Simulation summary

formula & symmetry & functional & result \\
\hline
Sr$_2$Cu$_3$Ga$_4$Ge & P$\bar{4}$m2, no. 115 & DFT-r2SCAN & unscreened free-carrier plasma energy ħω_p 5.01 eV; smallest principal Drude plasma energy ħω_p 3.58 eV; energy of the lowest-lying plasmon 13.04 eV; −ε$_1$/ε$_2$ at 633 nm 0.54; total solar absorptance of an opaque surface 34 %; VLT (10 nm film) 29 % \\
Cu$_6$ZnSn & P$\bar{6}$m2, no. 187 & DFT-r2SCAN & unscreened free-carrier plasma energy ħω_p 7.39 eV; smallest principal Drude plasma energy ħω_p 6.93 eV; energy of the lowest-lying plasmon 13.03 eV; −ε$_1$/ε$_2$ at 633 nm 1.9; total solar absorptance of an opaque surface 23 %; VLT (10 nm film) 41 % \\
Mg$_3$ZnIn$_3$ & Cmmm, no. 65 & DFT-r2SCAN & unscreened free-carrier plasma energy ħω_p 6.61 eV; smallest principal Drude plasma energy ħω_p 5.98 eV; energy of the lowest-lying plasmon 11.44 eV; −ε$_1$/ε$_2$ at 633 nm 1.5; total solar absorptance of an opaque surface 16 %; VLT (10 nm film) 21 % \\
HfNi$_5$Si & P4/mmm, no. 123 & DFT-r2SCAN & unscreened free-carrier plasma energy ħω_p 2.80 eV; smallest principal Drude plasma energy ħω_p 2.65 eV; energy of the lowest-lying plasmon 17.25 eV; total solar absorptance of an opaque surface 41 %; VLT (10 nm film) 14 %; width of the hyperbolic region 0.00 eV \\
Mo4SnGeC2 & P-6m2 & DFT-r2SCAN & unscreened free-carrier plasma energy ħω_p 4.52 eV; smallest principal Drude plasma energy ħω_p 3.31 eV; energy of the lowest-lying plasmon 21.89 eV; −ε$_1$/ε$_2$ at 633 nm 0.33; total solar absorptance of an opaque surface 39 %; VLT (10 nm film) 26 % \\
CeCm$_4$N$_5$ & R$\bar{3}$m, no. 166 & DFT-r2SCAN & unscreened free-carrier plasma energy ħω_p 2.00 eV; smallest principal Drude plasma energy ħω_p 1.09 eV; energy of the lowest-lying plasmon 14.97 eV; total solar absorptance of an opaque surface 67 %; VLT (10 nm film) 52 %; width of the hyperbolic region 0.00 eV \\
YPt$_3$Si & I4mm, no. 107 & DFT-r2SCAN & unscreened free-carrier plasma energy ħω_p 4.08 eV; smallest principal Drude plasma energy ħω_p 3.93 eV; energy of the lowest-lying plasmon 15.05 eV; −ε$_1$/ε$_2$ at 633 nm 0.10; total solar absorptance of an opaque surface 42 %; VLT (10 nm film) 23 % \\
Ba$_2$CaPt$_4$Bi$_3$ & P$\bar{4}$m2, no. 115 & r2SCAN+rVV10 & unscreened free-carrier plasma energy ħω_p 3.20 eV; smallest principal Drude plasma energy ħω_p 2.00 eV; energy of the lowest-lying plasmon 11.43 eV; total solar absorptance of an opaque surface 50 %; VLT (10 nm film) 32 %; width of the hyperbolic region 0.00 eV \\